monoclinic ordered Mg₀.₂₅Hg₀.₂₅Zn₀.₅S (space group No. 8)
functional: HSE06 hybrid DFT
formation energy from the elements: -0.92 eV atom⁻¹

tetragonal Ag₄Sc₅Si (space group No. 123)
functional: HSE06 hybrid DFT
density of states N(E) averaged over approximately EF ± 0.4 eV: 0.600 states/eV per atom

monoclinic MnCaCsCl₆ (100) surface (space group No. 5), film 3.5 angstroms in thickness
functional: GGA-PBEsol
ionization potential (IP): 6.92 eV

RuRh2Pt (space group I-4m2), neutral Pt-on-Rh antisite (site 1 of 2), 32-atom cell, from the pure elements
functional: SOGGA
remark: doubtful: it includes the strain energy of another functional's geometry
defect formation energy: -0.13 eV

monoclinic IrS₂O₈ (space group No. 12)
functional: r2SCAN+D3(BJ)
highest spin moment of any atom: 0.501 μ_B

orthorhombic Al₃Pd (space group No. 62), Al-site Ge (9-fold site), 1-in-24 replacement
functional: r2SCAN meta-GGA
energy of substitution: 0.65 eV

Heusler SnNiRh₂, Rh-site Ag, 1-in-16 replacement
functional: r2SCAN meta-GGA
remark: doubtful: the cells may be in different spin or electronic states, so their differences needn't come from the stated change
density of states N(E) averaged over approximately EF ± 0.4 eV: 0.730 states/eV per atom
net magnetic moment of the simulation cell (spin only): 8.628 μ_B
highest spin moment of any atom: 0.924 μ_B

tetragonal SnIn₃ (space group No. 123), Sn-site Ga, 1-in-8 replacement
functional: GGA-PBEsol
remark: doubtful
energy of substitution: 0.02 eV

orthorhombic Fe₅As (space group No. 65)
functional: PET-OMat-S (machine-learned potential)
compression modulus: 114 GPa

monoclinic SnThRb₂S₄ (space group No. 10), neutral S monovacancy (next to 2 Sn and 1 Th), 32-atom supercell, elemental reference states
functional: optB86b-vdW
remark: doubtful: it includes the strain energy of another functional's geometry
defect formation energy: 3.90 eV

tetragonal BeMgSi₂P₄ (space group No. 82)
functional: r2SCAN meta-GGA
directional harmonic mean hole mass ⟨1/mh*⟩⁻¹: 0.405 m_0
VRH shear modulus G: 52.12 GPa
E_Hill: 130.8 GPa
elastic constant C11: 138.1 GPa
elastic constant C12: 59.93 GPa
elastic constant C13: 66.57 GPa

monoclinic MnPbBr₄ (space group No. 10), 2D form, 3-layer stack
functional: rVV10
computed Eg: 1.79 eV

L12 Rh₃Sc (311) surface, film 7.0 angstroms in thickness
functional: r2SCAN+rVV10
surface energy σ: 2.65 J m⁻²

TlHfS2F (space group P21/m)
functional: GGA-PBEsol
VRH shear modulus G: 13.64 GPa
E_Hill: 35.77 GPa
VRH Poisson's ratio: 0.311
longitudinal wave velocity of the polycrystalline aggregate: 2.720 km s⁻¹
aggregate shear-wave velocity VS: 1.425 km s⁻¹

monoclinic In₂Ag₂SiS₆ (space group No. 9), neutral S monovacancy (site 1 of 6), supercell of 44 atoms
functional: HISS
computed max. energy gap near EF: 2.832 eV
computed highest occupied to lowest unoccupied eigenvalue gap: 2.832 eV
observed: undoped In2Ag2SiS6 (monoclinic, Cc): band gap = 2.0 eV

orthorhombic GaCu₃Hf₂ (space group No. 69), neutral Hf monovacancy (next to 8 Cu, 4 Ga and 2 Hf), supercell of 36 atoms
functional: r2SCAN meta-GGA
density of states N(E) averaged over approximately EF ± 0.4 eV: 0.622 states/eV per atom

monoclinic Nb₂S (space group No. 12)
functional: GGA-PBEsol
formation energy from the elements: -0.76 eV atom⁻¹

trigonal ordered K₁.₅Na₁.₅Bi (112̄0) surface (space group No. 156), film 14.1 angstroms in thickness
functional: HSEsol
computed Eg: 0.37 eV

tetragonal ordered Fe₂CoSn₀.₅Si₀.₅ (space group No. 115)
functional: PBEsol+DMFT
computed Eg: 0.00 eV

tetragonal BiCoLa₃ (space group No. 140)
functional: GGA-PBEsol
density of states N(E) averaged over approximately EF ± 0.4 eV: 0.785 states/eV per atom

tetragonal Ni₅Pt₂Fe₂Mn (space group No. 123)
functional: WC
density of states N(E) averaged over approximately EF ± 0.4 eV: 1.307 states/eV per atom
spin polarization P close to the Fermi level: -21.53 %
highest spin moment of any atom: 2.918 μ_B

monoclinic ordered Hf₀.₅Zr₀.₅S₁.₅Se₀.₅ (space group No. 12), 2D form, 2-layer stack
functional: HSEsol
computed lowest direct band-gap energy E_dir: 1.546 eV
directional harmonic mean hole mass ⟨1/mh*⟩⁻¹: 0.241 m_0

Y4SiGeS2 (space group I-4m2)
functional: optB88-vdW
density of states N(E) averaged over approximately EF ± 0.2 eV: 0.201 states/eV per atom

orthorhombic Ta₃B₄ (space group No. 71), B-site S (3-fold site), 1-in-20 replacement
functional: GGA-PBEsol
density of states N(E) averaged over approximately EF ± 0.4 eV: 0.303 states/eV per atom